Computed values

At the HSE level, Cs2ZrBr3Cl3 [P1] shows a calculated VBM–CBM gap of 4.15 eV.

At the DD-r2SCANH level, MgGa4O7 [C2/c] (at 1.5 GPa) shows a calculated VBM–CBM gap of 6.26 eV.

At the GGA-PBEsol level, tetragonal LaSnP2 [P4/mmm, tetragonal] shows a calculated VBM–CBM gap of 0.00 eV.

According to AK13, tetragonal ordered InP0.25As0.75 [I-42m, tetragonal] has a calculated VBM–CBM gap of 0.86 eV.

According to r²SCAN, Pb6SnS7 [R-3m] has a calculated VBM–CBM gap of 0.48 eV.

At the HSE12s level, cubic NiLa3O [Pm-3m, cubic] shows a calculated VBM–CBM gap of 0.00 eV.

At the SCAN0 level, 2H-AlN shows a calculated VBM–CBM gap of 6.74 eV. In the lab, it shows a band gap of 6.3 eV (direct).

At the r²SCAN level, monoclinic LuAlTa2O8 [P2/m, monoclinic] shows a calculated VBM–CBM gap of 2.81 eV.

According to N12-SX, cubic BaMg3Se4 [Pm-3m, cubic] has a calculated VBM–CBM gap of 1.52 eV.

According to rMS-RPBEl, rhombohedral VS2 [R-3m, rhombohedral] has a calculated VBM–CBM gap of 0.00 eV.

According to evGW0@PBEsol, orthorhombic ordered Ga0.5Al0.5N [Pmmn, orthorhombic] (-3% biaxial strain in the (100) plane, other dimensions held) has a calculated VBM–CBM gap of 4.06 eV.

At the PBE0 level, triclinic CF5NS2 [P-1, triclinic] (at 1 GPa) shows a calculated VBM–CBM gap of 5.19 eV.